Calculated properties

dissociative electron attachment to gas-phase CuCl(THF) yielding CuCl⁻ and tetrahydrofuran, thf: tetrahydrofuran | CCSD(T)//ωB97X-D3(BJ) (remark: not checked against measurements) | thermodynamic energy threshold E<sub>thr</sub> at 0 K 0.35 eV
the gas-phase dissociative ionization e⁻ + PMe2(NiPr2) → PMe(NiPr2)⁺ + CH3 + 2 e⁻ | r2SCAN-D4//ωB97X-D3(BJ) (remark: not checked against measurements) | thermodynamic energy threshold E<sub>thr</sub> at 0 K 8.67 eV
ion-pair process e⁻ + ScCl<sub>2</sub>(NiPr<sub>2</sub>)(g) → ScCl<sub>2</sub>⁻(g) + NiPr<sub>2</sub>⁺(g, rearranged) + e⁻ | PBE0-D3(BJ)//ωB97X-D3(BJ) (remark: not checked against measurements) | thermodynamic energy threshold E<sub>thr</sub> at 0 K 7.15 eV
gas-phase dissociative ionization e⁻ + MgCp(vinyl) → MgCp + C2H3⁺ + 2 e⁻ | PBE0-D3(BJ)//ωB97X-D3(BJ) (remark: not checked against measurements) | thermodynamic energy threshold E<sub>thr</sub> at 0 K 11.62 eV